Calculated properties

amorphous SiO2 with 4.1 Si-CH3 per nm², C atom (in C5H10O2; bonded to 2 O and C, and to C of the surface) of reacted tBuCOOH (turned into C6H13O2 (with CH3 from the slab, on Si)), coverage 0.69 per nm² | r2SCAN ΔSCF on r2SCAN+rVV10 geometries (remark: its lab check passed, but had no case like this; one small patch, and a learned potential made the glass; other products may be lower) | C 1s core-electron binding energy (CEBE) from the adsorbate-free substrate's vacuum level on a scale anchored to one measured line: 292.78 eV
bare Mo(110), C atom (bonded to H and 2 C; one of 2 alike) of intact adsorbed MgCp2, coverage 0.89 per nm² | RPBE ΔSCF on r2SCAN+rVV10 geometries (remark: its lab check passed, but had no case like this; partly dissociated, with a bond stretched by over 18%) | C 1s core-level binding energy relative to E_F (calibrated against one experimental peak): 284.26 eV
amorphous HfO2 with 6.7 OH groups/nm², C atom (bonded to H and 3 F) of intact adsorbed CHF3, at a coverage of 0.84/nm² | PBEsol ΔSCF on r2SCAN+rVV10 geometries (remark: its lab check passed, but had no case like this; one small patch, and a learned potential made the glass) | C 1s core-electron binding energy (CEBE) from the adsorbate-free substrate's vacuum level on a scale anchored to one measured line: 296.98 eV
pristine p(2×2)-reconstructed Si(100) with buckled dimers, C atom (bonded to 3 H and C) of intact adsorbed EtSH, at a coverage of 0.85/nm² | HSE06 ΔSCF on r2SCAN+rVV10 geometries (remark: its lab check passed, but had no case like this; at best metastable, as a reacted form is lower) | C 1s core-electron binding energy (CEBE) from the adsorbate-free substrate's vacuum level on a scale anchored to one measured line: 290.51 eV
clean α-Al2O3(0001) surface, C atom (in C4H12NSi; bonded to 3 H and Si; C-Si 1.84 Å) of the adsorbed product of the step SiMe2(NMe2)2 → SiMe2(NMe2)* + NMe2*, at a coverage of 0.73/nm² | PBEsol ΔSCF on r2SCAN+rVV10 geometries (remark: its lab check passed, but had no case like this; the product may have lower forms) | C 1s core-electron binding energy (CEBE) from the adsorbate-free substrate's vacuum level on a scale anchored to one measured line: 288.64 eV
bare RuAl(110), C atom (in C4H9S; bonded to 2 H, C and S) of reacted BuSH (split into C4H9S (on Ru) and H (on Ru)), coverage 1.00 per nm² | r2SCAN ΔSCF on r2SCAN+rVV10 geometries (remark: its lab check passed, but had no case like this; other products may be lower) | C 1s core-level binding energy relative to E_F (calibrated against one experimental peak): 284.49 eV
gaseous N,N'-dimethyl-2,4-pentanediimine (enamine) (Hnacnac), C atom (bonded to 3 H and C; C-C 1.51 Å), single molecule in vacuum | RPBE ΔSCF on r2SCAN+rVV10 geometries | C 1s core-electron binding energy (CEBE) relative to vacuum after calibration to a single measured line: 290.17 eV | carbon 1s core-electron binding energy shift (ΔCEBE) from C bonded to 4 H in gaseous CH4: -0.67 eV
clean Ir(111) surface, C atom (bonded to H and 2 C, and to Ir of the surface; one of 2 alike) of intact adsorbed MgCp2, at a coverage of 0.98/nm² | RPBE ΔSCF on r2SCAN+rVV10 geometries (remark: its lab check passed, but had no case like this; partly dissociated, with a bond stretched by over 18%) | C 1s core-level binding energy relative to E_F (calibrated against one experimental peak): 284.00 eV